Simulation summary

We ran LDA on rescaled PBEsol geometries on the (401) surface of Cu (space group Fm-3m) (unreconstructed, vicinal to (100)) (remark: not checked against measurements) and found that its work function is 4.8 eV. In experiments on Cu (Fm-3m), the work function is 4.4 eV (solid, thermionic emission).
We ran RPBE on rescaled rev-vdW-DF2 geometries on interstitial O in the subsurface of Si-terminated C54-TiSi2(111) (axes a < b < c, the most weakly bound atom of an adsorbed layer of 4.4 O atoms/nm² (3 per cell), with the others left on the surface, most stable site up to 2.15 Å deep) (remark: the same calculation in rev-vdW-DF2 missed its lab check on pure metals; the clean surface is partly reconstructed; metastable, as a structure with a displaced host atom lies lower) and found that its energy with respect to surface-adsorbed O is 1.34 eV.
When an O atom (bonded to 1 In, 1 Ga and 1 Zn at 1.86 to 2.10 Å) in amorphous In-Ga-Zn oxide (In:Ga:Zn = 2:1:2) (defect-free, quenched sample 2) is calculated with DFT (r2SCAN) (remark: such values missed their lab check; a learned potential made the glass), the NQCC C_Q for ¹⁷O is 4.30 MHz and the EFG asymmetry parameter η is 0.58.
We ran LDA on r2SCAN+rVV10 geometries on a vacuum-separated ZrO2 (001) slab containing 6 cation planes and constructed from the non-centrosymmetric orthorhombic structure (space group Pca2_1) (polar axis along c, under +1.5% biaxial strain, 1 OH⁻ adsorbed on the positive surface and 1 H⁺ on the negative surface per 27 Å² cell) (remark: not checked against measurements; sensitive to the arrangement of H) and found that its vacuum level offset ΔE_vac (positive polar face minus negative polar face) is 0.23 eV.
We ran HSE06 on r2SCAN geometries on an O atom (bonded to 1 In, 1 Ga and 2 Zn; 3.45 Å from the defect) at interstitial H (charge -1; as a hydroxyl; nearest metals Zn at 2.3 Å, Ga at 2.4 Å, Ga at 2.4 Å, In at 2.8 Å and In at 2.9 Å) in amorphous In-Ga-Zn oxide (In:Ga:Zn = 2:2:1) (remark: such values missed their lab check; a learned potential made the glass; it may ionize in a larger cell; metals trap two of the electrons, and in HSE06 such forms are almost never as stable as charge +1) and found that its NQCC C_Q for ¹⁷O is 1.74 MHz.
When an O atom (neighbours Ga at 1.88 Å (which has 4 O), Ga at 1.92 Å (5 O), Zn at 1.93 Å (5 O); 2.4 Å from the defect) at interstitial H (charge -1; as H on metal; nearest metals Ga at 1.7 Å, Ga at 2.0 Å, Ga at 2.5 Å, Zn at 2.9 Å and Ga at 3.1 Å) in amorphous gallium zinc oxide with an atomic Ga:Zn ratio of 5:1 is calculated with HSE06 ΔSCF on r2SCAN geometries (remark: not checked against measurements; a learned potential made the glass; usually not the lowest form at this charge; without the cell's charged background, about 0.2 eV higher per unit of positive charge), the ΔEB(O 1s) with respect to the pristine-film O average is -1.02 eV.
We ran TASK on AlB2-type NbB2 (space group P6/mmm) (remark: not checked against measurements) and found that its combined area of the spin-up and spin-down Fermi surfaces is 50.0 Å⁻², its average Fermi velocity is 9.62 ×10⁵ m/s and its Fermi-level DOS per atom is 0.318 states/(eV atom).
When nucleophilic cleavage of the Ge–H bond in GeH(GeH3)2–H (a cluster model for Ge) by the F⁻ anion in aqueous media (explicit solvation by 4 extra waters, 1 molar etchant, direct channel, not via an adduct) is calculated with B3LYP-D4/C-PCM (remark: this method missed its lab check; ωB97M-V's barriers for Ge and SiGe are far above those from measured etch rates), the G(top) − G(bottom) at 25 °C for the two points that set the ωB97M-V barrier is 167.2 kJ mol⁻¹.
We ran CCSD(T)//ωB97X-D3(BJ) on the gas-phase dissociation 1,3,5-C6H3F3 → C6H2F3 (SMILES Fc1[c]c(F)cc(F)c1) + H (parent molecule: 1,3,5-trifluorobenzene) (remark: not checked against measurements) and found that its bond dissociation energy at 0 K is 5.07 eV.
When the reaction N-H* + Hf(NMe2)4 → N-Hf(NMe2)3* + HNMe2 (Hf(NMe2)4 = tetrakis(dimethylamido)hafnium) at a full inhibitor layer of butanoic acid (bound by nPrCOOH + NH2* → C4H7O2* + NH3; 4.3 per nm²), less one molecule per cell, on amorphous Si3N4 with 4.3 NH2 and 4.3 NH per 100 Å² of surface (1.16 nm² surface unit cell) is calculated with optB88-vdW//r2SCAN+rVV10 (remark: not checked against measurements; its edge-sharing tetrahedra may be unusually reactive; one patch of a glass that a learned potential made; the slab has a lower form), the ΔE, separated reactants → adsorbed products is 1.01 eV.
When a C atom (bonded to H, C and N; C-C 1.37 Å, C-N 1.37 Å) of intact adsorbed pyrrole on bare α-Al2O3 (0001) substrate (at a coverage of 0.73/nm²) is calculated with HSE06 ΔSCF on r2SCAN+rVV10 geometries (remark: not checked against measurements), the core-level C 1s binding-energy shift (relative to C bonded to H, N and C in gaseous pyrrole) is -0.03 eV.
When a Si DB (three Si back bonds) with the DB atom replaced by N near the HfO2/Si(001) interface (top interface HfO2/Si(001), no. 1, 0.6 Å on the Si side) is calculated with hybrid DFT (HSE06) (remark: one site in one model), the total spin magnetization in charge state -1 is 1 Bohr magnetons, the distance from the N atom to its nearest bonded neighbor, Si, in the -1 charge state is 1.834 Å, the IAO atomic charge of N for the defect in charge state -1 is -1.02 e and the largest atomic Hirshfeld spin population, on Si, charge state -1 is 0.13 Bohr magnetons.